First-principles data

crystal & space group & case & method & remark & result \\
\hline
ZrPdAg & P4/nmm & Mo substituting for Zr, 1 in 8 & HSE06 & - & density of states N(E) averaged over approximately E_F ± 0.4 eV 0.336 states/eV per atom \\
MnTlLi2Br6 & #2 & - & HSEsol & - & magnetic moment per atom 0.4 Bohr magnetons per atom \\
InZn2Au2 & #139 & neutral antisite Au on the Zn sublattice, 25-atom cell & HSE06 & - & density of states N(E) averaged over approximately E_F ± 0.4 eV 0.288 states/eV per atom \\
eta-Fe5Si3 & - & Mo at the Fe position (15-fold site), 1 in 20 & PBEsol & - & substitution energy E_sub 0.1 eV \\
Ag2AlF5 & I4mm & - & DD-r2SCANH & - & calculated E_g 5.3 eV \\
Bi2La3S & #164 & (11-20) face, 8.9 Å film & HSE06 & doubtful: it includes the strain energy of another functional's geometry & surface energy γ 0.8 J/m² \\
Mo3Cr4 & I4/mmm & (110) surface, 6.3 Å film & HSE06 & doubtful: it includes the strain energy of another functional's geometry & surface energy γ 3.4 J/m² \\
Ga5N3Se2S & #25 & - & r2SCAN & - & E_mix (ref. Ga5N3Se3 and Ga5N3S3, both Pmm2) 15.10 meV per atom \\
Al2FeRu & #225 & - & PBEsol+DMFT & - & max. long-lived d moment (PM state) 0.982 μ_B; instantaneous d-shell moment (maximum over sites) 1.885 μ_B \\
Zn5CuIr2 & #139 & Cd at the Zn position (next to 2 Cu, 4 Ir and 6 Zn), 1 in 20 & PBEsol & - & density of states N(E) averaged over approximately E_F ± 0.4 eV 0.347 states/eV per atom \\
Pd13Te3 & Fd-3m & In substituting for Pd (next to 10 Pd and 4 Te), 1 in 26 & r2SCAN & - & density of states N(E) averaged over approximately E_F ± 0.4 eV 0.553 states/eV per atom \\
Sc2Sb2Se3Te3 & #8 & two-dimensional structure, 2 layers & HSEsol+SOC & doubtful: the gap is so narrow that the bands may be crossed or inverted & calculated direct gap E_g,dir 0.052 eV \\
Ru2SrBaO6 & #121 & - & PBEsol & without LO-TO splitting & maximum zone-center phonon frequency (no LO-TO splitting) 644 cm⁻¹ \\
In8Te2Se3S3 & #8 & two-dimensional structure, 2 layers & HSE06+D3(BJ) & doubtful & electron affinity χ 4.1 eV \\
tetragonal AlPt3 & #127 & Ru at the Al position, 1 in 8 & r2SCAN & - & density of states N(E) averaged over approximately E_F ± 0.4 eV 0.611 states/eV per atom; spin polarization ratio near the Fermi energy 8.22 %; net μ_spin per cell 4.359 μ_B; maximum site-projected spin moment 2.247 μ_B \\
LuKO2 & #194 & - & MACE-MPA-0 (machine-learned potential) & - & min. optical phonon freq. at Γ (imag. as negative) 39.25 cm⁻¹ \\
AuNaSe2 & #14 & (0 1 0) face, 16.7 Å film & PET-OMAD-S (machine-learned potential) & - & surface energy γ 0.7 J/m² \\
Sn2BaO3 & #15 & (1 1 0) face, 15.0 Å film & r2SCAN & - & calculated direct gap E_g,dir 1.591 eV \\
YNbSi & P4/nmm & (001) surface, 15.4 Å film & PBEsol & - & density of states N(E) averaged over approximately E_F ± 0.2 eV 0.832 states/eV per atom \\
Mg2Sc6CO & Fm-3m & neutral C vacancy, 40-atom cell, from the pure elements & HSE06 & doubtful: it includes the strain energy of another functional's geometry & formation energy 2.7 eV \\
L12 Ru3Nb & - & Ta at the Nb position, 1 in 8 & PBEsol & - & density of states N(E) averaged over approximately E_F ± 0.4 eV 1.090 states/eV per atom \\
CuZrHf4 & #123 & (1 1 0) face, 8.8 Å film & r2SCAN & - & mean distance to the closest neighbouring atom 2.843 Å; film thickness (nucleus to nucleus) 6.875 Å; shortest nearest-neighbor distance 2.677 Å \\
Mo4V5 & #139 & (1 1 0) face, 6.4 Å film & PBEsol & - & surface energy γ 3.1 J/m² \\
VW3S7Te & #1 & Ta at the W position (next to 6 S), 1 in 6 & r2SCAN+SOC & - & density of states N(E) averaged over approximately E_F ± 0.4 eV 0.367 states/eV per atom \\